PbCl2-type europium(II) chloride, neutral chlorine self-interstitial (Clᵢ), europium-rich, 24 atoms/cell by hybrid DFT (HSE06) (remark: doubtful: it includes the strain energy of another functional's geometry) → energy of formation 5.2 eV
Ge₄Si in I4₁/amd, neutral silicon vacancy (V(Si)), silicon-rich, 50 atoms/cell by MACE-MPA-0 (machine-learned potential) → energy of formation 1.9 eV
Mg3La4Co2 in P2/m, neutral Mg vacancy (10-fold site), 36-atom cell, from the pure elements by hybrid DFT (HSE06) (remark: doubtful: it includes the strain energy of another functional's geometry) → energy of formation 1.2 eV
In2Ga5PAs6 in R3m, neutral As interstitial, 42-atom cell, from the pure elements by MS-PBEl (remark: doubtful: it includes the strain energy of another functional's geometry) → energy of formation 2.9 eV
SrAs₂S₄ in P1, neutral sulfur vacancy (V(S)) (site 3 of 4), 35 atoms per supercell, pure elements as reference by hybrid DFT (HSE06) (remark: doubtful: it includes the strain energy of another functional's geometry) → energy of formation 0.5 eV
CdSn5Se6 in C2/m, neutral Se-on-Sn antisite (site 3 of 3), 36-atom cell, from the pure elements by r2SCAN+rVV10 → energy of formation 1.1 eV
SrMg2Y in P4/mmm, neutral Y-on-Sr antisite, 32-atom cell, from the pure elements by DFT (LDA) (remark: doubtful: it includes the strain energy of another functional's geometry) → energy of formation 0.5 eV
Sr₂Cu₄GeAs₃ in P-4m2, neutral copper vacancy (V(Cu)) (site 3 of 3), 30 atoms per supercell, pure elements as reference by DFT-PBEsol → energy of formation 0.6 eV
Y₃PS₂ in P-3m1, neutral phosphorus self-interstitial (Pᵢ), 24 atoms per supercell, pure elements as reference by MACE-MPA-0 (machine-learned potential) → energy of formation 2.5 eV
Ba₂Al₃ in P-1, neutral aluminum vacancy (V(Al)) (site 2 of 2), barium-rich, 30 atoms/cell by PET-MAD-S 1.6 (machine-learned potential) → energy of formation 0.4 eV
Na2SiTeO6 in R3, neutral Si-on-Te antisite, 40-atom cell, from the pure elements by r2SCAN+D3(BJ) (remark: doubtful: it includes the strain energy of another functional's geometry) → energy of formation -1.1 eV
LaIrAuAl₅ in Imm2, neutral iridium vacancy (V(Ir)), 32 atoms per supercell, pure elements as reference by DFT-PBEsol → energy of formation 2.8 eV
ZrCo₄Pd in F-43m, neutral carbon in an interstitial position (Cᵢ), 24 atoms per supercell, pure elements as reference by MACE-MPA-0 (machine-learned potential) → energy of formation 1.2 eV
Mg₃ZrPt₂ in Pmc2₁, neutral magnesium antisite on the platinum site (Mg(Pt)) (next to 5 Mg and 4 Zr), 24 atoms per supercell, pure elements as reference by rev-vdW-DF2 (remark: doubtful: it includes the strain energy of another functional's geometry) → energy of formation 3.2 eV
In₂GaAl₃P₆ in P3m1, neutral phosphorus vacancy (V(P)) (site 1 of 6), 36 atoms per supercell, pure elements as reference by DFT (r2SCAN) → energy of formation 2.8 eV
Zr4CoPd in P4/mcc, neutral Pd vacancy, 24-atom cell, from the pure elements by PET-OMat-S (machine-learned potential) → energy of formation 2.6 eV
Mg₂Hf₂Zr in I4/mmm, neutral zirconium vacancy (V(Zr)), 25 atoms per supercell, pure elements as reference by DFT (r2SCAN) → energy of formation 3.0 eV
Pt2SSe in P-4m2, neutral Se vacancy, 32-atom cell, from the pure elements by DFT (r2SCAN) → energy of formation 3.8 eV
SrRhCoO6 in P312, neutral Sr interstitial, 27-atom cell, from the pure elements by DFT-PBEsol → energy of formation -4.2 eV
HfAg₃S₄ in P-43m, neutral sulfur vacancy (V(S)), 32 atoms per supercell, pure elements as reference by PET-MAD-S 1.6 (machine-learned potential) → energy of formation 1.1 eV
LaCu10In in Pmmm, neutral Cu vacancy (site 1 of 5), 24-atom cell, from the pure elements by DFT-PBEsol → energy of formation 0.8 eV
CdGa2SiO6 in P-3m1, neutral Cd-on-Ga antisite, 40-atom cell, from the pure elements by WC (remark: doubtful: it includes the strain energy of another functional's geometry) → energy of formation 3.6 eV
NiAu₇ in Fm-3m, neutral gold self-interstitial (Auᵢ), nickel-rich, 32 atoms/cell by DFT-PBEsol → energy of formation 2.5 eV
Mg₁₄CuAl in P-6m2, neutral magnesium vacancy (V(Mg)) (next to 12 Mg), 48 atoms per supercell, pure elements as reference by hybrid DFT (HSE06) (remark: doubtful: it includes the strain energy of another functional's geometry) → energy of formation 0.7 eV
Ba₃ScNb₂O₉ in P-3m1, neutral barium vacancy (V(Ba)) (site 2 of 2), 45 atoms per supercell, pure elements as reference by DFT (r2SCAN) → energy of formation 3.2 eV
NbVAl₆ in P4/mmm, neutral aluminum vacancy (Vac(Al)) (next to 8 Al, 2 Nb and 2 V), 32 atoms per supercell, pure elements as reference by DFT (r2SCAN) → energy of formation 2.9 eV
NbNi2 in P63/mmc, neutral Ni vacancy (site 2 of 2), 36-atom cell, Ni-rich by hybrid DFT (HSE06) (remark: doubtful: it includes the strain energy of another functional's geometry) → energy of formation 1.7 eV
NiAuTe₄ in P2/m, neutral tellurium vacancy (V(Te)) (4-fold site), 24 atoms per supercell, pure elements as reference by r2SCAN+rVV10 → energy of formation 0.8 eV
Ga₈NP₇ in R3, neutral phosphorus vacancy (V(P)) (site 3 of 3), 32 atoms per supercell, pure elements as reference by SG4 (remark: doubtful: it includes the strain energy of another functional's geometry) → energy of formation 1.6 eV
Ti₆MoCu in I4/mmm, neutral molybdenum vacancy (V(Mo)), 32 atoms per supercell, pure elements as reference by DFT (LDA) (remark: doubtful: it includes the strain energy of another functional's geometry) → energy of formation 1.7 eV
MgSc₂Zn in P4mm, neutral nitrogen in an interstitial position (Nᵢ), 32 atoms per supercell, pure elements as reference by DFT-PBEsol → energy of formation -3.5 eV
La₂PtSe in P6₃/mmc, neutral selenium vacancy (V(Se)), 32 atoms per supercell, pure elements as reference by hybrid DFT (HSE06) (remark: doubtful: it includes the strain energy of another functional's geometry) → energy of formation 4.4 eV